First-principles data

1. Ti3Ta18Nb3Hg5Cd (Cmm2, #35): r²SCAN energy of formation 0.02 eV/atom
2. Ra2CePtO6 (P-3m1, #164): r²SCAN+U energy of formation -2.60 eV/atom